Cl_Co at the CSL interface between B20-type CoSi(001) and Ti(0001), most favourable solute site, one atom per 1.15 nm² of interface, 6:15 surface-cell matching, twisted by 0°, Ti lattice strained 3.4% and -0.5%; r2SCAN (remark: an idealized interface, with no sites tried inside the Ti; the partner has distorted; r2SCAN probably overstates its magnetism; a lower, rearranged form isn't counted; the host has moments that may be an artifact; the interface was relaxed in a higher electronic state); shortest Cl–Ti interatomic distance involving the solute: 2.27 Å; shortest Cl–Si interatomic distance involving the solute: 2.95 Å; Bader charge of the Cl solute: -1.18 e; on-site moment of the Cl solute by Hirshfeld population analysis: 0.00 Bohr magnetons; volume of the Voronoi polyhedron around the Cl solute: 14.3 Å^3
perovskite BaTiO3/BaZrO3 (001) superlattice, 1 and 1 cation planes in turn, stress-free, space group Amm2, pseudocubic axes a ≤ b; PBEsol on r²SCAN+rVV10 geometries (remark: not checked against measurements); site-averaged aa component of the Zr Born effective charge tensor: 6.22 e; site-averaged b-axis Born effective charge of zirconium: 6.22 e; mean zirconium Born dynamical charge along c: 6.55 e; site-averaged aa component of the O Born effective charge tensor: -2.82 e; site-averaged b-axis Born effective charge of oxygen: -2.82 e; mean oxygen Born dynamical charge along c: -3.01 e
hydroxylated α-Al2O3(0001) surface (15.3 bridging OH nm⁻²), reaction Cr(CO)6 → Cr(CO)5* + CO (neutral ligand's displacement), cell cross-section 1.37 nm² parallel to the surface; r²SCAN+rVV10 (remark: the saddle may be that of another motion); ZPE shift of the forward reaction barrier, from the adsorbed state: -0.07 eV; ZPE contribution to the saddle-point energy relative to the separated reactants: -0.05 eV
F-terminated m-HfO2(-111) (18.3 F nm⁻²), ligand transfer F* + AlCl(CH3)2 → CH3* + AlFCl(CH3), which hands CH3 to a top Hf atom (originally bonded to 5 F and 3 O), simulation cell with a 1.31 nm² cross-section parallel to the surface; RPBE//r²SCAN+rVV10 (remark: r2SCAN+rVV10 missed its lab check on barriers; a higher saddle may lie on the way; other bonds change too; the barrier may be largely the molecule's release from another site; the starting site has a lower form; the surface is metastable, as it has a lower form); forward activation barrier starting from the adsorbed reactant: 1.18 eV; saddle-point energy relative to the separated reactants: 1.19 eV; transition-state energy relative to the adsorbed products: 0.70 eV